{"formula": "Ti in place of Ga at the 180° domain wall on (21-30) in wurtzite GaN", "case": "an IDB* with a kink every 2½ cells, whose step moves those kinks, charge +1, one defect per 87 Å² of wall", "xc": "LDA on r2SCAN+rVV10 geometries", "remark": "not checked against measurements; uncorrected for its images' field, which can attract the wall", "binding energy of the defect to the domain wall, positive for attraction [eV]": 0.209, "absolute difference in defect energy between the two domains [eV]": 0.000}